clean Cu(100), surface Cu atom (bonded to 8 Cu, and to 2 C of the adsorbate; 0.1 Å above the adsorbate-free surface's top heavy atom) beside intact adsorbed acetylacetone (enol), areal coverage of 0.99 per square nanometer by r2SCAN on r2SCAN+rVV10 geometries -> Bader charge of Cu (ground state) 0.12 e, Bader charge of Cu (with the core hole, counting its charge) 0.61 e